HSE06 gives PbCdS2 in P3m1 (at 2 GPa) a computed energy band gap of 1.8 eV.
PBEsol predicts that Ta2WMoC4 in Amm2 has a computed energy band gap of 0.0 eV.
PBE+D3 predicts that Hg2SeTe in R3m (ε_biax = +3% in the (10-10) plane) (remark: doubtful: so small a gap may close between the k-points) has a computed energy band gap of 0.0 eV.
LDA gives LiBiO2 in R-3m a computed energy band gap of 1.1 eV.
HSE06@PBE predicts that rutile-type CaBr2 (at 3 GPa) has a computed energy band gap of 5.9 eV.
r2SCAN gives CoCuAl in Pmmm a computed energy band gap of 0.0 eV.
r2SCAN predicts that Be3CdS3Se in R3m has a computed energy band gap of 1.4 eV.
r2SCAN gives NiCu7 in C2/m (ε_biax = +1.2% in the (001) plane) a computed energy band gap of 0.0 eV.
LDA gives Ga5AlP6 in P3m1 a computed energy band gap of 1.3 eV.
PBE predicts that W2STe3 in P3m1 has a computed energy band gap of 0.4 eV.
r2SCAN predicts that InGaAsSb in Pmm2 (under uniaxial strain of +2.4% in the [100] direction) has a computed energy band gap of 0.0 eV.
HSE06 gives Ga5InN4As2 in P3m1 a computed energy band gap of 0.0 eV.
SCAN predicts that H2HgSiO4 in Pmc21 has a computed energy band gap of 1.1 eV.
HSE06 gives Ge2BiGaS5 in P3m1 (at 3 GPa) a computed energy band gap of 0.5 eV.
HSE06 gives YInGa2O6 in P-3m1 a computed energy band gap of 3.6 eV.
HSE06@PBE gives Sr2HfSnO6 in Fm-3m (at 3 GPa) a computed energy band gap of 6.0 eV.
PBE predicts that MnZn3 in R-3m (remark: not the ground state) has a computed energy band gap of 0.0 eV.
PBEsol gives Na2AuAlCl6 in P4/mmm (at the lattice parameters of Na2TlAlCl6) a computed energy band gap of 0.0 eV.
SCAN gives InVAs2I2 in Cm a computed energy band gap of 0.0 eV.
SCAN gives InGa2BAs4 in P3m1 a computed energy band gap of 0.0 eV.
r2SCAN gives InCu7O4 in C2/m (+2.25% biaxial strain in the (001) plane) a computed energy band gap of 0.7 eV.
PBEsol gives multilayer Ti3C2 MXene (at 2 GPa) a computed energy band gap of 0.0 eV.
optB88-vdW gives HfTiTaN3 in P-3m1 (P-3m1 ordering, 33% unlike pairs) a computed energy band gap of 0.0 eV.
PBE predicts that PbMg3S4 in R3m (at 2 GPa) has a computed energy band gap of 1.5 eV.